Computed values

Compound	Space group	Method	Remark	Heat of formation [eV atom⁻¹]
tetragonal Pt4Sn	I4/m	r2SCAN+SOC	doubtful: it includes the strain energy of another functional's geometry	-0.19
monoclinic Hf3Ni2Si2Ge2	Cm	r2SCAN+rVV10	-	-0.70
tetragonal Sc3Rh2Ag	P4/mmm	PET-OMat-S (machine-learned potential)	-	-0.77
monoclinic TiTaO4	P2/c	MACE-MPA-0 (machine-learned potential)	-	-3.02
monoclinic RePtFe2	C2/m	BLYP	not the ground state; doubtful: it includes the strain energy of another functional's geometry	0.11
Nb3Ga2C	P4132	PET-MAD-S 1.6 (machine-learned potential)	-	-0.50
tetragonal HfZr3Ti4Pd4	I4mm	PBEsol	-	-0.47
monoclinic Zn2SiF8	C2/m	PET-MAD-S 1.6 (machine-learned potential)	-	-2.93
NiSn4	P4/nbm	N12	doubtful: it includes the strain energy of another functional's geometry	-0.26
BaPt4B4	I4/m	r2SCAN+SOC	doubtful: it includes the strain energy of another functional's geometry	-0.44
tetragonal tungsten trisulphide	P4/nmm	PBEsol	-	-0.07
monoclinic Pb3SSe2	P2_1/m	PBEsol+SOC	doubtful: it includes the strain energy of another functional's geometry	-0.48
tetragonal Ti4Ru5Al	P4/mmm	HSE06	-	-1.03
orthorhombic Sc6Zn5Si	Cmmm	PBEsol	-	-0.46
hexagonal La2Zn6Ge3	P-62m	r2SCAN+SOC	doubtful: it includes the strain energy of another functional's geometry	-0.51
trigonal Li3CeBi2	P-3m1	SCAN+rVV10	doubtful: it includes the strain energy of another functional's geometry	-0.79